{"compound": "tetragonal Ge1 S3 Sc4", "space_group": "I4/mmm", "system": "(100) surface plane", "method": "r2SCAN", "workfunction [eV]": 3.2}
{"compound": "TlLaSe2", "space_group": "R-3m", "method": "Boltzmann equation in r²SCAN", "relative coherence contribution to the lattice thermal conductivity at 300 K (BTE, r2SCAN) [%]": 6.40, "κph anisotropy ratio (max/min, 300 K, r2SCAN-BTE)": 1.63, "smallest principal value of the lattice thermal conductivity tensor at 300 K from the Boltzmann transport equation with r²SCAN [W/(m K)]": 0.78, "r2SCAN BTE mode-averaged phonon linewidth normalized by frequency at 300 K [%]": 3.68, "r2SCAN direction-averaged lattice thermal conductivity κL at 300 K [W/(m K)]": 1.1}
{"compound": "rhombohedral Ge2 Se3", "space_group": "R-3m", "method": "vdW-DF3-opt2", "magnetization M [μB/atom]": 0.0}
{"compound": "orthorhombic Ir5 Ti6 V1", "space_group": "Cmmm", "method": "r2SCAN", "bulk modulus B0 [GPa]": 230}
{"compound": "rhombohedral Br4 Fe1 Mg1", "space_group": "R-3m", "method": "r²SCAN+U", "remark": "the magnetic order is undecided", "magnetization M [μB/atom]": 0.7}
{"compound": "tetragonal B1 Cu2 In1 Se4", "space_group": "I-4", "method": "HSE06", "computed Eg [eV]": 1.8}
{"compound": "orthorhombic C2 Cr1 Sc1", "space_group": "Pmmn", "system": "(101) surface plane", "method": "r2SCAN", "workfunction [eV]": 3.4}
{"compound": "orthorhombic Ge2 N2 O1", "space_group": "Cmc2_1", "method": "r2SCAN", "density [g/cm3]": 4.55, "energy above the lowest-energy combination of other phases [meV per atom]": 4, "cohesive energy of the solid [eV per atom]": 4.69}
{"compound": "Fe6Ga2B", "space_group": "P4/mmm", "system": "double counting: fixed, bands: r2scan, kelvin: 600", "method": "r²SCAN+DMFT at 600 K with a fixed double counting, paramagnetic, with an assumed rate for phonons", "DMFT resistivity at 600 K [μΩ-cm]": 132, "paramagnetic-state thermoelectric power at 600 K from dynamical mean-field theory [μV/K]": 1}
{"compound": "orthorhombic Mo1 O3 Y1", "space_group": "Pnma", "method": "r²SCAN, with HSE06's ε∞", "static εr": 19}
{"compound": "monoclinic Al3 N4 Y1", "space_group": "Cm", "system": "(10-1) surface plane", "method": "r2SCAN", "γ_surf [J/m^2]": 1.4}
{"compound": "monoclinic As1 Bi3 Se2", "space_group": "C2/c", "system": "wavelength: 555, thickness: 200", "method": "PBEsol", "lowest of the three principal plasma energies [eV]": 5.30, "second-highest principal plasma energy divided by the highest": 0.70, "reflectivity R(λ = 555 nm) [%]": 80, "plasmonic quality factor −ε1/ε2 at 555 nm": 1.24, "L*": 91.7, "a* (CIE 1976 L*a*b*)": 0.00}
{"compound": "rhombohedral Ag1 Rh1 S2", "space_group": "R-3m", "method": "r²SCAN+rVV10", "volume per atom [Å^3/atom]": 19}
{"compound": "tetragonal Be1 Cu2 Se4 Sn1", "space_group": "I-4", "system": "temperature: 300, grain: 20, mass of: Sn, mass: 64.0", "method": "Boltzmann equation in r²SCAN+rVV10, with Sn's mass set to 64", "share of κ_lat due to interband phonon tunnelling at 300 K (r2SCAN, Boltzmann equation, mass substitution on one element) [%]": 1.53, "4-phonon to total scattering rate ratio τ_4ph⁻¹/τ_tot⁻¹ for heat-carrying modes with one element's mass rescaled (phonon BTE, r2SCAN, 300 K) [%]": 15.2, "mean free path Λ50 at which the normalized cumulative κ_lat reaches 0.5 (r²SCAN BTE, one element's mass modified, T = 300 K) [nm]": 131.7, "lattice thermal conductivity along the a axis at 300 K from the Boltzmann transport equation in r2SCAN with the atomic mass of one element changed [W/(m K)]": 6.41, "b-axis lattice thermal conductivity at 300 K (BTE, r2SCAN) with the atomic mass of one element changed [W/(m K)]": 6.41, "κph ∥ c (300 K, phonon BTE, DFT-r2SCAN, modified mass for one element) [W/(m K)]": 6.35}
{"compound": "monoclinic C4 Ta1 V5", "space_group": "C2/m", "method": "r2SCAN", "density [g/cm3]": 7.43, "energy above the lowest-energy combination of other phases [meV per atom]": 111, "cohesive energy of the solid [eV per atom]": 6.71, "DOS(EF) [per eV per atom]": 0.51}
{"compound": "tetragonal Al1 Cu1 Ge1 Te4", "space_group": "I-4", "method": "r2SCAN", "EPC constant λ at a p-type doping level of 0.1 holes/atom (r2SCAN)": 0.35, "r2SCAN logarithmically averaged phonon energy ħω_log at a doping of 0.1 holes per atom [meV]": 8.6, "anisotropic Tc at a doping of 0.1 holes per atom (r2SCAN) [K]": 0.2, "r2SCAN superconducting transition temperature at a doping of 0.1 holes per atom [K]": 0.1}